Simulation summary

Task: estimate the r2SCAN+rVV10 result for a Ta atom (in C8H24N4Ta; bonded to 4 N, and to Rh of the surface) of reacted Ta(NMe2)5 (split into C8H24N4Ta (on Rh) and C2H6N (on Rh)) on bare (111)-oriented rhodium surface (adsorbed at an areal density of 1.01/nm²) (remark: other products may be lower).
Answer: shortest bond length Ta-N 2.04 Å, longest bond length Ta-N 2.34 Å, bond length Ta-Rh (to the surface) 2.47 Å and height above the adsorbate-free surface's top heavy atom 2.4 Å